PBE0-D3(BJ)/SMD//B3LYP-D4 predicts that the HF-promoted aqueous-phase hydrolysis of the Si-O linkage in the Si(OSiH3)F2-OSiH3 cluster representing SiO2 (3 additional explicit water molecules, 1 M etchant, associative mechanism) (remark: this method missed its lab check) has a Gibbs free energy of the fourth intermediate (adduct) relative to the separated reactants at 25 °C of 59.8 kJ mol⁻¹, a Gibbs free energy change at 25 °C on going from the separated reactants to transition state 4 (breaking of the Si-O bond) of 61.7 kJ mol⁻¹ and a G(product complex) − G(separated reactants) at 25 °C of 35.2 kJ mol⁻¹.
PBEsol ΔSCF on r2SCAN+rVV10 geometries gives a Si atom (in C6H15O3Si; bonded to 3 O, and to W of the surface) of reacted Si(OEt)4 (split into C6H15O3Si (on W) and C2H5O (on W)) on bare W(110) (coverage 0.88 per nm²) (remark: its lab check passed, but had no case like this; other products may be lower) an E_B(Si 2p3/2) (E_F = 0, calibrated to one experimental line) of 101.06 eV.
RPBE-D3//r2SCAN+rVV10 predicts that AlCl3 precursor or gas species adsorbed on hydroxylated anatase TiO2(001), terminal OH site density 4.7/nm² (undissociated, 0.78 molecules/nm²) (remark: not checked against measurements; the real surface's reconstruction is left out; counts from the monomer, though the vapour can be largely dimers) has an E_slab+ads − E_slab − E_ads,free of -1.97 eV.
r2SCAN on r2SCAN+rVV10 geometries predicts that a surface O atom (bonded to W of the adsorbate; 2.8 Å above the adsorbate-free surface's top heavy atom) beside reacted WF6 (split into F5OW (with O from the slab, on Hf) and F (on Hf)) on pristine (001) facet of m-HfO2 (adsorbate coverage of 0.95 per nm²) (remark: the surface is metastable, as it has a lower form; other products may be lower) has a ground-state q_Bader(O) of -0.73 e.
ωB97M-V//ωB97X-D3(BJ) gives the gas-phase dissociative ionization e⁻ + SiH(vinyl) → SiH⁺ + C2H3 + 2 e⁻ (remark: not checked against measurements) a thermochemical threshold at 0 K of 11.39 eV.
CCSD(T)//ωB97X-D3(BJ) predicts that the gas-phase electron-impact dissociative ionization Ti(NH2) + e⁻ → NH2⁺ + Ti + 2e⁻ (remark: not checked against measurements; a ground state's spin is unsure) has a thermochemical threshold at 0 K of 14.38 eV.
rev-vdW-DF2 gives the elementary step CH3N(CH3)CH2C(CH3)O* → CH3N(CH3)CHC(CH3)O* + H* on the Ni-terminated (100) surface of δ-Ni2Si (axes b < a < c) (remark: this method missed its lab check) an E_TS − E_IS, with the adsorbed reactant as initial state of 0.86 eV and an E_TS − E(gas-phase reactant) of -1.16 eV.
ωB97M(2)//PBE0-D3(BJ) gives the gas-phase reaction AsH2Me → AsH + CH4 (remark: not checked against measurements; the products need a change of spin) a ΔH‡ (298 K), one step of 206.7 kJ mol⁻¹.
LAK predicts that CaPt2Ge2 (space group No. 129) (remark: not checked against measurements; the lattice has imaginary phonons at 295 K in one or more functionals) has a Fermi surface area (both spin channels included) of 21.9 Å⁻², an average Fermi velocity of 6.77 ×10⁵ m/s and a density of states at the Fermi level of 0.387 states/(eV atom).
r2SCAN + Boltzmann transport with a constant mean free path predicts that Y2Al3Si2 (space group No. 12) (crystal structure from r²SCAN, cell edges b, c, a in order of increasing length) (remark: this method missed its lab check) has an ordinary Hall coefficient R_0 in the weak-field limit at 295 K, averaged over directions (negative for electron-like carriers) of 4.88 ×10⁻¹⁰ m³/C.
transition-state theory on r2SCAN+rVV10 gives the reaction HfCl4 → HfCl3* + Cl* at a full inhibitor layer of benzotriazole (bound by benzotriazole → C6H5N3*; 1.9 per nm²) on clean (0001) surface of ruthenium (10 Pa gas pressure, 1.57 nm² cell) (remark: not checked against measurements; with estimated vibrations) an Arrhenius activation energy of the surface reaction starting from the adsorbed state at 250 °C of 0.33 eV, a base-10 logarithm of the Arrhenius A factor for reaction from the adsorbed precursor state in s⁻¹ at 250 °C of 13.1, a log10(k/s⁻¹) from the adsorbed state at 250 °C of 10.0, a log10 of the reverse rate constant in s⁻¹ at 250 °C of 11.5 and a log10 of the forward rate per site in s⁻¹ at 250 °C, ignoring the reverse reaction of 4.1.
DLPNO-CCSD(T)/CBS//B3LYP-D4 plus ωB97M-V/SMD solvation gives the H3PO4 + GeF(OH)3 reaction leading to HF + P(O)(OH)2(OGe(OH)3) in an aqueous medium (1 mol dm⁻³ in pure water, undissociated forms, no explicit solvent) (remark: checked against only a few measurements; the continuum hydrates HF too weakly) a reaction free energy at 25 °C of 24.8 kJ mol⁻¹.
HSE gives a Si dangling bond (backed by three Si) with added NH2 near the interface of HfO2 on Si(001) (interface 1 (HfO2 on the upper Si(001) face), 0.6 Å into the Si) (remark: one site in one model; shallow levels aren't counted; a lower structure may be missing; the passivant also bonds to other atoms) a defect charge stable across the Si bandgap of 0.00 e.
r2SCAN on r2SCAN+rVV10 geometries predicts that a C atom (bonded to 2 H, C and S) of intact adsorbed EtSH on amorphous InGaZnO4 with a surface OH density of 6.9 nm⁻² (adsorbate coverage of 0.86 per nm²) (remark: one small patch, and a learned potential made the glass; the surface is metastable, as it has a lower form) has a ground-state q_Bader(C) of -0.09 e, a Q_Bader of C (final state, incl. core-hole charge) of -1.08 e and an adsorbate's uptake of Bader electrons in response to core ionisation (overstates the charge transfer) of 0.18.
RPBE//rev-vdW-DF2 gives the surface reaction CHNH(a) → CNH(a) + H(a) on the Si termination of HfSi(210) (unit cell axes b < c < a) (remark: not checked against measurements) a reaction energy relative to isolated adsorbed species, without coadsorbate interactions of 0.54 eV.
PBEsol ΔSCF on r2SCAN geometries gives Ge incorporated on the Si sublattice next to O incorporated on the N sublattice in β-Si3N4 (space group No. 176) (charge -1, on the N site with 3 Si at 1.73 Å, atom: Si with 1 O at 1.63 Å and 3 N at 1.73 to 1.74 Å, 1.6 Å from the defect) (remark: such values missed their lab check; the frozen core may make Si's shifts 10 to 20% too large) a change in silicon 2p binding energy from its perfect-crystal value of -0.12 eV.
r2SCAN+rVV10 gives the band of the symmetric N-H stretch of weakly hydrogen-bonded NH2 bonded to Al (6 modes per cell) at the reacting site before the step N-H* + HfCl4 → N-HfCl3* + HCl on AlN(10-10) passivated with one NH2 group on every outermost Al and one H atom on every outermost N (lateral cell size 0.9 nm²) (remark: not checked against measurements) an infrared band strength per cell for out-of-plane polarisation of 1.3 km/mol.
r2SCAN+rVV10 predicts that SiCl4 adsorbed on an α-cristobalite SiO2(101) slab carrying 4.9 OCH3 per nm² (undissociated, 0.61 molecules/nm²) (remark: not checked against measurements; distant slab atoms move, so it may depend on the cell's size; at best metastable, as a reacted form is lower in r2SCAN+rVV10) has an E_slab+ads − E_slab − E_ads,free of -0.39 eV.
rev-vdW-DF2 gives CFO* dissociation to CF* + O* at the (0001) surface of cobalt (remark: not checked against measurements) a reaction energy relative to isolated adsorbed species, without coadsorbate interactions of -0.60 eV.
r2SCAN+rVV10 gives a neutral Bi atom on Si's site in H-terminated Si(001)-(2×1) (periodic cell with a 2.36 nm² cross section) (remark: the dopant has lost some of that site's bonds) a change in the cell's outward dipole (with Bi in the top atomic layer, from the slab with Bi in the ninth atomic layer) of 0.12 e Å.
transition-state theory on RPBE with r2SCAN+rVV10's prefactor predicts that one Ru atom adsorbed on the Cu(110) slab with an applied equibiaxial tensile strain of 3% (remark: not checked against measurements; the adatom is metastable, as it's lower once it enters or rearranges the surface) has a single-path hopping rate in the second most favorable direction at 25 °C of 2.3e-14 s⁻¹, a single-path hopping rate in the second most favorable direction at 100 °C of 4.1e-09 s⁻¹, a single-path hopping rate in the second most favorable direction at 250 °C of 0.0039 s⁻¹ and a single-path hopping rate in the second most favorable direction at 400 °C of 8.2 s⁻¹.
GGA-PBEsol predicts that Ge-substituted perovskite CaTiO3 (1 Ge on Ti sites per 8 formula units) (P-1 phase, no external stress, a ≤ b ≤ c in pseudocubic notation) (remark: the same calculation in r2SCAN+rVV10 missed its lab check) has a soft-mode frequency along the a axis of 70 cm⁻¹, a polar soft-mode frequency ω_SM along b of 63 cm⁻¹, a frequency of the soft mode polarized along c of 63 cm⁻¹, a Δε_soft/ε_ion along a of 0.23, a soft-mode fraction of the ionic dielectric constant along b of 0.18 and a soft-mode dielectric strength normalised to the sum over all polar phonons (E ∥ c) of 0.71.
RPBE-D3//r2SCAN+rVV10 predicts that GaMe3 adsorbed on amorphous Al2O3 with 7.2 F per nm² (coverage 0.90 per nm², reacted: split into GaC2H6 (on F) and CH3 (on Al), 1 Ga-C bond opened) (remark: not checked against measurements; one small patch, and a learned potential made the glass; the surface is metastable, as it has a lower form; other products may be lower) has an adsorption energy with surface reaction, referenced to the gas-phase molecule (exothermic negative) of -1.01 eV.
a collision-limit estimate on PBE0-D3(BJ) gives the gas-phase reaction SbPhCl2 → SbCl2 + Ph (remark: not checked against measurements) an upper-bound log10 k(p→∞) at 200 °C, with k in s⁻¹ of -11.4, an upper-bound log10 k(p→∞) at 300 °C, with k in s⁻¹ of -6.1 and an upper-bound log10 k(p→∞) at 400 °C, with k in s⁻¹ of -2.3.
r2SCAN ΔSCF on r2SCAN+rVV10 geometries predicts that a Ru atom (bonded to 7 C) of intact adsorbed tricarbonyl(1,3-cyclohexadiene)ruthenium on pristine TiN (100) facet (adsorbate coverage of 0.86 per nm²) (remark: its lab check passed, but had no case like this; its calibration, in a metal, may not carry over; less sure for a transition metal in a compound) has an E_B(Ru 3d5/2) (E_F = 0, calibrated to one experimental line) of 281.89 eV.
ωB97M-V/C-PCM//B3LYP-D4 gives the aqueous cleavage of the Si-O bond of Si(CH3)3-OSi(OH)3 (a cluster model of a silylated oxide or low-k film) by H2SO4 (3 extra explicit H2O, [preassociated etchant] = 1 M, direct route, no adduct) (remark: this method missed its lab check) an activation free energy at 25 °C (largest rise from the reactants or any earlier minimum) of 93.3 kJ mol⁻¹ and a log10 of the per-bond transition state theory rate in s⁻¹ at 25 °C with 1 M preformed etchant complex of -3.6.
r2SCAN+rVV10 gives antipolar orthorhombic (Pbca) ZrO2 with Y on 6.25% of the cation sites and Nb on 6.25% of the cation sites (clamped to the polar phase's (001) plane at 0% biaxial strain, in its own lowest orientation, one quasi-random Zr28Y2Nb2O64 cell) (remark: not checked against measurements) an energy above the polar Pca2_1 film of -12.0 meV per formula unit.
ωB97M-V//ωB97X-D3(BJ) gives the gas-phase dissociation AlMe2(Me-amd)⁺ → AlMe(Me-amd)⁺ + CH3 (Me-amd: N,N'-dimethylacetamidinato) (remark: not checked against measurements) a dissociation energy D_0 of 0.83 eV.
ωB97X-D3(BJ) predicts that gaseous HfPhCl3⁻ (doublet, anion of: trichloro(phenyl)hafnium) has a zero-point energy of 2.531 eV.
r2SCAN+rVV10 gives the polar o-phase of Hf0.5Zr0.5O2 (Pca2₁) (Hf16Zr16O64 SQS (one configuration), (001) film strained biaxially by 0%, collective polarization reversal, anions crossing the cation planes, Pbcm-mediated) (remark: this method missed its lab check; real films switch at far lower fields) an E_c (intrinsic, max. path slope, forward) of 15.8 MV/cm and a theoretical intrinsic coercivity from the steepest slope of the polarization-reversal path, backward of 15.8 MV/cm.
GGA-PBEsol gives S substituting for Co at the coincidence interface of B20 CoSi(001) with Ru(0001) (A = 0.96 nm² per solute, coincidence lattice of 5:15 surface meshes, azimuthal rotation 11.6°, Ru strained by 2.5% and -1.4%) (remark: the same calculation in r2SCAN missed its lab check; an idealized interface, with no sites tried inside the Ru; the interface was relaxed in a higher electronic state; the conductor would break within itself first) a Rice-Wang strengthening energy per solute atom (positive = strengthening, negative = embrittling), solute remaining on the Ru surface of -3.20 eV.
r2SCAN with semicore states predicts that a Ga atom (bonded to 4 O at 1.80 to 1.87 Å) (the higher in coupling of 2 such) in amorphous Ga-Zn oxide (Ga:Zn = 2:1) (defect-free, quenched sample 1) (remark: such values missed their lab check; a learned potential made the glass) has a ⁷¹Ga quadrupole coupling C_Q (eQV_zz/h) of 17.6 MHz.